| compound | symmetry | system | method | remark | result | observed |
|---|---|---|---|---|---|---|
| YScGa2N4 | No. 123 | - | DFT (LDA) | doubtful | electronic DOS in a window of about ±0.2 eV centered on the Fermi energy 0.071 states/eV per atom | - |
| TaWCSi | No. 12 | - | SCAN | - | electronic DOS in a window of about ±0.2 eV centered on the Fermi energy 0.347 states/eV per atom | - |
| Mg6AuAg | No. 123 | - | LAK | - | electronic DOS in a window of about ±0.2 eV centered on the Fermi energy 0.315 states/eV per atom | - |
| Hf3Ti2N5 | No. 166 | -2.4% (0001) biaxial strain | RPBE | - | electronic DOS in a window of about ±0.2 eV centered on the Fermi energy 0.387 states/eV per atom | - |
| Pt3PdSi4 | No. 6 | [001]–[100] shear strain: +1.2% | DFT-r2SCAN | - | electronic DOS in a window of about ±0.2 eV centered on the Fermi energy 0.218 states/eV per atom | - |
| B2 CoFe | - | at 5 GPa | DFT-r2SCAN | - | electronic DOS in a window of about ±0.2 eV centered on the Fermi energy 0.366 states/eV per atom; mean Fermi velocity ⟨v_F⟩ 6.365 10⁵ m/s; spin polarization near the Fermi level -29.45 %; largest atomic spin magnetic moment 2.997 Bohr magnetons | Fe0.5Co0.5 (B2, Pm-3m) at ambient pressure: ordered moment 3 μB (for Fe, ordered alloy, approximate value, polarised neutron diffraction) |
| Cu2CoPtAl4 | No. 65 | +1% (100) biaxial strain | DFT-PBEsol | - | electronic DOS in a window of about ±0.2 eV centered on the Fermi energy 0.359 states/eV per atom; spin polarization near the Fermi level -15.42 %; largest atomic spin magnetic moment 0.469 Bohr magnetons; E_strained − E_unstrained 0.952 meV per atom; half-trace of the in-plane stress tensor (compression negative) 1.274 GPa | - |
| rock-salt LaP | No. 225 | - | vdW-DF-cx | doubtful | electronic DOS in a window of about ±0.2 eV centered on the Fermi energy 0.087 states/eV per atom | - |
| Si-II | - | +3% uniaxial strain parallel to [110] | DFT-PBE | - | electronic DOS in a window of about ±0.2 eV centered on the Fermi energy 0.356 states/eV per atom; mean Fermi velocity ⟨v_F⟩ 12.80 10⁵ m/s; axial stress under uniaxial loading (tensile positive) 5.135 GPa | - |
| RhCo3Pt | No. 160 | +1.6% (0001) biaxial strain | DFT (LDA) | - | electronic DOS in a window of about ±0.2 eV centered on the Fermi energy 1.391 states/eV per atom; spin polarization near the Fermi level -26.90 %; largest atomic spin magnetic moment 1.697 Bohr magnetons | - |
| Ag2PtO2 | R-3m | - | DFT-PBE | - | electronic DOS in a window of about ±0.2 eV centered on the Fermi energy 0.269 states/eV per atom | - |
| CrPAs | No. 12 | [010]–[001] shear strain: +3% | DFT-PBE | - | electronic DOS in a window of about ±0.2 eV centered on the Fermi energy 0.305 states/eV per atom; E_strained − E_unstrained 3.168 meV per atom; shear stress 2.445 GPa | - |
| TaNb3AsP3 | No. 25 | +0.75% uniaxial strain parallel to [100] | AM05 | doubtful | electronic DOS in a window of about ±0.2 eV centered on the Fermi energy 0.113 states/eV per atom | - |
| TaRuCo2 | No. 123 | - | SCAN | - | electronic DOS in a window of about ±0.2 eV centered on the Fermi energy 0.852 states/eV per atom; mean Fermi velocity ⟨v_F⟩ 3.526 10⁵ m/s | - |
| IrCoCu2Al4 | No. 35 | +0.75% uniaxial strain parallel to [010] | DFT-r2SCAN | - | electronic DOS in a window of about ±0.2 eV centered on the Fermi energy 0.083 states/eV per atom | - |
| rock-salt InP | No. 225 | - | DFT-PBE | - | electronic DOS in a window of about ±0.2 eV centered on the Fermi energy 0.521 states/eV per atom; mean Fermi velocity ⟨v_F⟩ 7.295 10⁵ m/s | - |